Relaxed structures from a DFT study of these cases:
- perovskite SrTiO3 with 1 Na for Sr and 1 Nb for Ti in 8 formula units; one quasi-random cell, stress-free
- perovskite NaNbO3; stress-free

They can include metastable forms, forms that only their symmetry keeps from distorting, and reference structures, such as a clean host or a free molecule. Many lattices were held, and may come from another functional. Learned potentials proposed many of the starting structures, and made any amorphous part.

A crystal, started in the perovskite structure (1 Na, 1 Nb, 24 O, 7 Sr and 7 Ti atoms), loosely relaxed in PBEsol with the lattice free:
40
Lattice="7.7764 0.0004 0.0023 0.0004 7.8187 -0.0039 0.0023 -0.0039 7.8007" pbc="T T T"
O 5.925 1.972 0.015
O 1.872 2.11 0.028
O 2.192 5.755 0.01
O 5.616 5.879 0.029
O 0.001 6.021 1.694
O 2.151 0.026 1.818
O 5.666 0.02 1.949
Ti 1.891 1.932 1.906
Ti 5.793 1.887 1.922
O 3.904 2.143 1.884
Ti 5.813 5.816 1.894
O 0.021 1.842 2.036
O 5.994 3.944 1.955
Nb 1.913 5.874 1.951
O 1.8 3.929 2.102
O 3.899 5.741 2.213
O 2.075 1.88 3.917
O 5.743 1.999 3.914
Sr 3.894 3.826 3.917
Sr 7.721 3.82 3.918
O 6.058 5.871 3.912
O 1.727 6.033 3.914
Sr 3.903 7.815 3.886
Na 7.67 7.815 3.868
O 3.902 5.931 5.645
O 1.993 3.949 5.737
Ti 1.916 1.878 5.785
Ti 5.828 1.9 5.799
O 0.013 2.033 5.809
Ti 1.894 5.825 5.822
Ti 5.823 5.839 5.756
O 5.864 0.019 5.886
O 5.809 3.931 5.866
O 1.943 0.023 6.029
O 3.903 1.944 5.953
O 0.02 5.826 6.112
Sr 3.914 -0.001 7.714
Sr 7.722 0.04 7.725
Sr 3.918 3.839 7.723
Sr 7.728 3.859 7.755

A crystal, started in the perovskite structure (NaNbSr7Ti7O24), relaxed in PBEsol with the lattice free:
{"group": "Cm", "cell": {"a": 11.045, "b": 11.026, "c": 7.79, "beta": 90.16}, "sites": [["Na", "2a", 0.0023, 0.5, 0.0208], ["Nb", "2a", 0.2524, 0, 0.7567], ["O", "2a", 0.224, 0, 0.4971], ["O", "2a", 0.2458, 0.5, 0.4971], ["O", "2a", 0.26, 0.5, 0.9976], ["O", "2a", 0.2817, 0, 0.9986], ["O", "4b", 0.0185, 0.2383, 0.4962], ["O", "4b", 0.1279, 0.1258, 0.7758], ["O", "4b", 0.1279, 0.3735, 0.244], ["O", "4b", 0.1285, 0.3729, 0.7495], ["O", "4b", 0.1286, 0.1241, 0.2192], ["O", "4b", 0.3756, 0.1269, 0.2776], ["O", "4b", 0.376, 0.1267, 0.713], ["O", "4b", 0.3772, 0.3756, 0.2532], ["O", "4b", 0.3781, 0.3749, 0.7404], ["O", "4b", 0.4855, 0.2425, 0.996], ["Sr", "2a", 0.0037, 0.5, 0.4982], ["Sr", "2a", 0.4902, 0.5, 0.5004], ["Sr", "2a", 0.4924, 0.5, 0.0065], ["Sr", "4b", 0.2464, 0.256, 0.0075], ["Sr", "4b", 0.2476, 0.2543, 0.4991], ["Ti", "2a", 0.2421, 0.5, 0.7553], ["Ti", "2a", 0.2436, 0, 0.2529], ["Ti", "2a", 0.2443, 0.5, 0.2517], ["Ti", "4b", 0.4947, 0.2473, 0.2569], ["Ti", "4b", 0.496, 0.2503, 0.7584]]}

A crystal, started in the perovskite structure (NaNbSr7Ti7O24), relaxed in r2SCAN+rVV10 with the lattice free:
{"group": "Cm", "cell": {"a": 11.055, "b": 11.04, "c": 7.8, "beta": 90.15}, "sites": [["Na", "2a", 0.0024, 0.5, 0.0194], ["Nb", "2a", 0.2527, 0, 0.7565], ["O", "2a", 0.2261, 0, 0.4973], ["O", "2a", 0.247, 0.5, 0.4973], ["O", "2a", 0.2579, 0.5, 0.9978], ["O", "2a", 0.2803, 0, 0.9987], ["O", "4b", 0.0165, 0.239, 0.4964], ["O", "4b", 0.1275, 0.1256, 0.7741], ["O", "4b", 0.1275, 0.3739, 0.2454], ["O", "4b", 0.1281, 0.3732, 0.7487], ["O", "4b", 0.1284, 0.124, 0.2218], ["O", "4b", 0.3755, 0.1268, 0.2756], ["O", "4b", 0.3756, 0.1269, 0.7157], ["O", "4b", 0.3769, 0.3753, 0.2518], ["O", "4b", 0.3778, 0.3747, 0.7428], ["O", "4b", 0.4872, 0.242, 0.9962], ["Sr", "2a", 0.0039, 0.5, 0.4978], ["Sr", "2a", 0.4911, 0.5, 0.5], ["Sr", "2a", 0.4924, 0.5, 0.0059], ["Sr", "4b", 0.2469, 0.2557, 0.007], ["Sr", "4b", 0.2479, 0.2543, 0.4986], ["Ti", "2a", 0.2424, 0.5, 0.7551], ["Ti", "2a", 0.2444, 0, 0.2526], ["Ti", "2a", 0.2445, 0.5, 0.2512], ["Ti", "4b", 0.4951, 0.247, 0.256], ["Ti", "4b", 0.4965, 0.25, 0.7582]]}

A crystal, started in the perovskite structure (NaNbSr7Ti7O24), relaxed in LDA with the lattice free:
{"group": "Cm", "cell": {"a": 10.944, "b": 10.924, "c": 7.702, "beta": 90.11}, "sites": [["Na", "2a", 0.0041, 0.5, 0.019], ["Nb", "2a", 0.2527, 0, 0.7556], ["O", "2a", 0.2215, 0, 0.498], ["O", "2a", 0.2438, 0.5, 0.4982], ["O", "2a", 0.2606, 0.5, 0.9986], ["O", "2a", 0.2848, 0, 0.0001], ["O", "4b", 0.0197, 0.2374, 0.4978], ["O", "4b", 0.127, 0.3735, 0.2435], ["O", "4b", 0.1272, 0.1257, 0.7799], ["O", "4b", 0.1277, 0.3726, 0.7518], ["O", "4b", 0.1278, 0.1244, 0.2181], ["O", "4b", 0.3748, 0.1268, 0.2809], ["O", "4b", 0.3756, 0.1273, 0.711], ["O", "4b", 0.3763, 0.3757, 0.2555], ["O", "4b", 0.3773, 0.3753, 0.7401], ["O", "4b", 0.4831, 0.2423, 0.9975], ["Sr", "2a", 0.0046, 0.5, 0.4971], ["Sr", "2a", 0.4903, 0.5, 0.4989], ["Sr", "2a", 0.4927, 0.5, 0.0054], ["Sr", "4b", 0.2472, 0.256, 0.0063], ["Sr", "4b", 0.2482, 0.2547, 0.4978], ["Ti", "2a", 0.2437, 0.5, 0.7537], ["Ti", "2a", 0.2454, 0, 0.2515], ["Ti", "2a", 0.2455, 0.5, 0.25], ["Ti", "4b", 0.4959, 0.2473, 0.2542], ["Ti", "4b", 0.4972, 0.2499, 0.7559]]}
